First-principles data

With PBEsol, we obtain for the (11-20) surface of Mn6CN2 [P-31m] (7.1 Å film) a magnetic moment of 1.4 μ_B/atom. With vdW-DF-C09, we obtain for Ca₂IrRhO₆ [C2/m] a magnetic moment of 0.0 μ_B/atom.